Calculated properties

When the reaction Ru(acac)2(CO)2 → Ru(acac)2(CO)* + CO (Ru(acac)2(CO)2 = bis(acetylacetonato)dicarbonylruthenium) at a full inhibitor layer of bis(dimethylamino)dimethylsilane (bound by SiMe2(NMe2)2 + H* → SiC4H12N* + C2H7N; 2.1 per nm²), less one molecule per cell, on OH-terminated amorphous SiO2 (4.1 OH nm⁻²) (lateral cell area: 1.45 nm²) is calculated with rev-vdW-DF2//r2SCAN+rVV10 (remark: not checked against measurements; one patch of a glass that a learned potential made; the reference layer relaxed to a lower form; the slab has a lower form), the energy change of reaction from isolated reactants to adsorbed products is 0.93 eV and the energy of the separated products relative to the separated reactants is 1.12 eV.
We ran DD-RSH-CAM on Hf on B's site in BN (F-43m) (remark: a further charge may be stable; this method missed its lab check) and found that its maximum stable charge state is 1 e and its minimum stable charge q_min is 0.00 e.
When hydroxylated rutile SnO2(110), with 4.7 terminal OH and 4.7 bridging OH per nm², after adsorbing 3.1 HF per nm² (lateral cell area of 1.29 nm²) is calculated with r2SCAN+rVV10 (remark: sensitive to the slab's thickness), the vacuum potential energy step change from the unmodified surface, relative to the deep-slab potential is -0.09 eV.
When the gas-phase reaction C6H5NH2 + Si(OCH3)(OSiH3)3 → Si(OH)(OSiH3)3 + C6H5NHCH3 (second reactant: a molecular model of a methoxy group; surface modeled: silica) is calculated with PW6B95-D3(BJ)//ωB97X-D3(BJ) (remark: not checked against measurements), the enthalpy of activation at 298 K (singlet pathway, from separated reactants) is 263.1 kJ mol⁻¹.
When [B(OH)4]⁻ + H2O2 → [B(OH)3(OOH)]⁻ + H2O (in water) (non-ionized species at 1 mol·L⁻¹ in pure water, solvent not modeled explicitly) is calculated with LC-ωPBE-D3(BJ)/SMD//B3LYP-D4 (remark: checked against only a few measurements), the ΔG of reaction (25 °C) is -10.7 kJ mol⁻¹.
We ran r2SCAN ΔSCF on an Al atom (bonded to 5 O at 1.73 to 2.16 Å; 3.9 Å into the amorphous Al2O3 from the electrode's outer plane) in a stack of TiN(001)/a-Al2O3/TiN(001) (+5.2 O/nm²) (remark: atoms' shifts narrowly missed their lab check; one small model of the interface; the stack has a lower, rebuilt form; the shift's zero is unsure by a few tenths of an eV; the frozen core made Al's shifts 12% off in test molecules) and found that its Al 2p BE shift (reference: mean peak position in amorphous Al2O3, 3–5.5 Å from the metal) is 0.23 eV.
We ran rev-vdW-DF2 on atomic chlorine adsorbed on molybdenum (111) and found that its minimum adsorbate–surface Cl–Mo distance is 2.49 Å.
When the conversion of adsorbed CH3C(C)CH2 and adsorbed oxygen into adsorbed CH3C(C)CH and adsorbed OH on Ru(0001) is calculated with harmonic transition-state theory on rev-vdW-DF2 (remark: this method missed its lab check on barriers), the log10 k_fwd (s⁻¹ per site, unit coverages) at 200 °C is -1.3, the log10 k_fwd (s⁻¹ per site, unit coverages) at 300 °C is 1.2, the log10 k_fwd (s⁻¹ per site, unit coverages) at 400 °C is 3.0 and the log10(k_rev/s⁻¹) at 300 °C, per site at unit coverages is 4.8.
We ran transition-state theory on r2SCAN+rVV10 on the reaction Si3H8(g) + H* → SiH3* + Si2H6(g) (exchange with a surface group; the molecule's Si atom gives one of its own H atoms to the leaving group, and takes the surface's) at a surface Si atom at a step's edge on H-terminated Si(001)-(2×1) with nonrebonded SB steps (4.73 nm² slab cell) (remark: not checked against measurements) and found that its log10 of the number of barrier crossings per second per free site from the gas at 1 Torr, 400 °C is -9.1, its log10 of the number of barrier crossings per second per free site from the gas at 1 Torr, 600 °C is -6.7, its log10 of the number of barrier crossings per second per free site from the gas at 1 Torr, 800 °C is -5.1, its log10 of the number of barrier crossings per second per free site from the gas at 1 Torr, 1000 °C is -4.0, its log10 k (s⁻¹) for barrier crossing from the adsorbed state, 400 °C is 0.3 and its log10 k (s⁻¹) for barrier crossing from the adsorbed state, 600 °C is 3.1.
When gaseous ZrF4(AsH3) (name: (arsine)tetrafluorozirconium) is calculated with PBE0-D3(BJ)//ωB97X-D3(BJ) (remark: not checked against measurements), the vertical ionization energy is 11.26 eV, the adiabatic IE to a weakly bound cationic complex of fragments is 9.51 eV, the electron affinity (adiabatic) is 0.49 eV and the E(neutral) − E(anion) at the anion's equilibrium geometry is 1.46 eV.
We ran HSE06 (partly with r2SCAN force constants) + T-matrix and Boltzmann transport on a Fe interstitial (Fe_i) in wurtzite AlN (P6_3mc, hexagonal) (defects with charge +1 and 3 unpaired electrons, no phonon scattering by free carriers, mean over crystal directions) (remark: the same calculation in r2SCAN missed its lab check on dopants that give free carriers; the defect's scattering is probably a little low; leaves out scattering by the defect's spin or reorientation) and found that its number density of defects degrading the 300 K lattice thermal conductivity by 10% is 5e+18 cm^-3 and its number density of defects degrading the 300 K lattice thermal conductivity by 50% is 7.3e+19 cm^-3.
We ran r2SCAN on an O atom (bonded to 1 Ga and 3 Zn; 3.25 Å from the defect) at an O vacancy (charge 0; the missing O was bonded to 1 In, 1 Ga and 2 Zn; nearest metals In at 1.6 Å, Zn at 1.8 Å, Ga at 2.3 Å, Zn at 2.8 Å and Ga at 3.4 Å) in a-InGaZnO4 cooled at a rate of 270 × 10¹² K/s (remark: not checked against measurements; a learned potential made the glass; with the core hole its sign may differ) and found that its initial-state ΔBE(O 1s) vs. the O mean in the defect-free film is 0.31 eV and its initial-state chemical shift of the O 1s XPS binding energy from the same atom's defect-free value is -0.34 eV.
When the gas-phase dissociative ionization e⁻ + SH(NMe2) → SH + NMe2⁺ + 2 e⁻ is calculated with CCSD(T)//ωB97X-D3(BJ) (remark: not checked against measurements; a ground state's spin is unsure; the ion is taken intact, though it has a lower isomer), the thermodynamic threshold energy at 0 K is 11.46 eV.
When NiLuC2 (Amm2, orthorhombic) is calculated with LAK (remark: not checked against measurements; the lattice has imaginary phonons at 295 K in one or more functionals), the ballistic conductance per unit area across the (111) plane is 0.431 ×10¹⁵ S/m² and the orientation-averaged ballistic conductance per unit area is 0.353 ×10¹⁵ S/m².
When the gas-phase reaction MoBr5 + SiH4 → MoHBr4 + SiH3Br is calculated with PBE0-D3(BJ) (remark: not checked against measurements), the ΔH‡ (298 K), one step, relative to separated reactants is 40.2 kJ mol⁻¹ and the entropy of the transition state relative to the separated reactants at 298 K and 1 bar, single step is -151 J/(mol K).
We ran HSE06 on r2SCAN geometries on an In atom (bonded to 5 O at 2.06 to 2.30 Å) in amorphous In-Ga-Zn oxide (In:Ga:Zn = 3:1:2) (defect-free, quenched sample 3) (remark: such values missed their lab check, which had only other elements; a learned potential made the glass) and found that its ¹¹⁵In quadrupolar coupling constant C_Q is 182 MHz.